Computed values

| Formula | Space group | System | Method | Remark | Core-level Cl 2p binding-energy shift (relative to Cl on O's site at charge +1) [eV] |
|---|---|---|---|---|---|
| monoclinic ZrO2 | P21/c | Cl on O's site next to Nb on Zr's site, charge -2, on the O site with 3 Zr at 2.05 to 2.16 Å, atom: Cl with 3 Zr at 2.45 to 3.27 Å, 1 Nb at 2.46 Å and 8 O at 2.67 to 3.14 Å, part of the defect | HSE06 ΔSCF on r²SCAN geometries | such values missed their lab check, which had only other elements | -1.03 |